Computed values

Compound, Space group, Case, Theory, Remark, Surface energy per unit area [J/m^2]
(021) orthorhombic VCr₂C surface, Cmcm, spin polarisation off, r2SCAN, -, 3.20
(210) double perovskite Cs₂InSbCl₆ surface, -, -, r2SCAN, perhaps lowered by a distortion, 0.12
(331) cubic TiTaCo₆ surface, Fm-3m, -, r2SCAN, -, 2.76
(110) tetragonal RbNiO₂ surface, I-42d, -, r2SCAN, -, 0.54
(01-18) rhombohedral Cs₃TlI₄ surface, R-3m, -, r2SCAN+rVV10, -, 0.13
(010) monoclinic SrCaFeNbO₆ surface, C2/c, -, r2SCAN, -, 1.26
(111) tetragonal NiPd₂Cd surface, P4/mmm, -, PBEsol, -, 1.39
Zr2Nb6Fe11, P-6m2, (11-23) surface, r2SCAN, -, 2.53
(100) monoclinic MgB₁₂H₉ surface, C2/m, -, r2SCAN, -, 0.50
(101) orthorhombic CsHgBi surface, Cmcm, -, r2SCAN, perhaps lowered by a distortion, 0.16
Mn2Rh2H, Cmce, (010) surface, r2SCAN, -, 1.74
(112) tetragonal Au₄O₅Te surface, I-4m2, -, r2SCAN, -, 0.48
(001) tetragonal Ba₃Ta₄ReO₁₅ surface, P4/mbm, -, r2SCAN, -, 1.18
Hf3SiC2, P63/mmc, (10-10) surface, r2SCAN, -, 2.06
(211) tetragonal Ba₄Sb₂Se surface, I-42d, -, r2SCAN+rVV10, perhaps lowered by a distortion, 0.61
(10-13) hexagonal La₂PdAs₂ surface, P6₃/mmc, -, r2SCAN, -, 1.02